Calculated properties

r2SCAN run on BaAgIBr2 in #12 finished: volume per atom = 37 Å³ per atom
HSE06 run on CuGaAl in #129 (remark: doubtful: it includes the strain energy of another functional's geometry) finished: ΔEf = -0.1 eV per atom